Simulation summary

Compound, Symmetry, Case, Method, Result
ordered Sn0.5Ge1.5SiN4, Pm, -, DFT-PBE, calculated maximum gap around the Fermi energy 2.276 eV; calculated electronic gap between occupied and empty levels 2.276 eV
B8 magnesium telluride, -, "(10-10) surface plane, 7.3 Å thin film", DFT-PBE, γ_surf 0.36 J m⁻²